At the hybrid DFT (HSE06) level, Se on As's site next to interstitial H in zinc-blende GaAs (F-43m) (charge +1, spin 1/2, about C3v symmetry, nucleus: As with 4 Ga at 2.42 to 2.45 Å, 4.61 Å from the atom with the most spin, mean of 3 alike) (remark: this charge is never the stable one; the isotropic part lacks core polarization; in a test radical the isotropic part was over 25% off the all-electron value) shows a principal ⁷⁵As hyperfine value (smallest in size) of 4.79 MHz, a principal ⁷⁵As hyperfine value (middle in size) of 7.40 MHz and a principal ⁷⁵As hyperfine value (largest in size) of 42.9 MHz.
According to hybrid DFT (HSE06), As on Ge's site next to Si on Ge's site in rutile GeO2 (P42/mnm) (charge 0, spin 1/2, about C2v symmetry, nucleus: As with 6 O at 1.94 to 1.95 Å, part of the defect and with the most spin) (remark: this charge is never the stable one; the isotropic part lacks core polarization; in a test radical the isotropic part was over 25% off the all-electron value) has a principal ⁷⁵As hyperfine value (smallest in size) of 8179 MHz, a principal ⁷⁵As hyperfine value (middle in size) of 8188 MHz and a principal ⁷⁵As hyperfine value (largest in size) of 8192 MHz.